Computed values

the Ag8Zn2Ga (110) surface [C2/m] (7.8 Å thin film) was studied in DFT (PBEsol), where its average DOS within approximately ±0.2 eV of the Fermi level equals 0.293 states/eV per atom.
A 2D slab of HfCrS2Te2 [P2/m] (1L) was studied in DFT (PBEsol), where its average DOS within approximately ±0.2 eV of the Fermi level equals 0.368 states/eV per atom, its electron spin polarization in an energy window around EF equals 57.01 % and its maximum site-projected spin moment equals 2.973 μB.
the ScV2B6 (10-10) surface [P6/mmm] (9.1 Å thin film) was studied in DFT (r2SCAN), where its average DOS within approximately ±0.2 eV of the Fermi level equals 0.328 states/eV per atom.
Within r2SCAN+SOC, Ru2CuAl3 [P4/mmm] is found to have an average DOS within approximately ±0.2 eV of the Fermi level of 0.318 states/eV per atom.
the Zr2Co2Al (010) surface [Immm] (13.0 Å thin film) was studied in r2SCAN+rVV10, where its average DOS within approximately ±0.2 eV of the Fermi level equals 0.786 states/eV per atom.
Within vdW-DF2, the Ta4FeCo (100) surface [I422] (9.0 Å thin film) is found to have an average DOS within approximately ±0.2 eV of the Fermi level of 1.226 states/eV per atom.
A thin (110)-oriented layer of VRu (with a thickness of about 13 Å) was studied in DFT (r2SCAN), where its average DOS within approximately ±0.2 eV of the Fermi level equals 1.251 states/eV per atom.
Within DFT (r2SCAN), a thin (101)-oriented layer of TaCu (~10 Å thick ({221} of the parent cubic lattice), outermost Cu replaced by Al) is found to have an average DOS within approximately ±0.2 eV of the Fermi level of 0.773 states/eV per atom.